Calculated properties

GeSi3O8 (space group Immm, no. 71) ([010] axis strained uniaxially by -1.5%) was studied in PET-OMat-S (machine-learned potential), where its volume equals 8.4 A^3/atom.
Within MACE-MPA-0 (machine-learned potential), Ni2TiBaSb2 (space group R3m, no. 160) ([0001] axis strained uniaxially by -1%) is found to have a volume of 22.9 A^3/atom.